Calculated properties

We ran rev-vdW-DF2//r2SCAN+rVV10 on the etch step SF4(g) → F (on 1 Si) + SF3 (on 1 Si) (SF4 breaking its S-F bond) on buckled-dimer p(2×2) phase of the pristine Si(100) surface (1.18 nm² cell) (remark: not checked against measurements) and found that its binding energy of the reactant to the surface (negative if bound) is -0.68 eV and its energy change on forming the product from the separated reactants is -3.86 eV. When the reaction O-H* + Si2H6 → O-SiH2(SiH3)* + H2 (first ligand exchange) on hydroxylated α-cristobalite SiO$_{2}$(101) (single silanols, 4.9 OH/nm²) (1.63 nm² cell) is calculated with RPBE//r2SCAN+rVV10 (remark: not checked against measurements), the initial-state adsorption energy ΔE$_{ads}$ (negative if energetically favourable) is 0.25 eV, the reaction energy with reactants and products at infinite separation is -0.41 eV, the reaction energy from isolated reactants to adsorbed products (before desorption) is -0.34 eV and the desorption energy of the gas-phase product is -0.07 eV.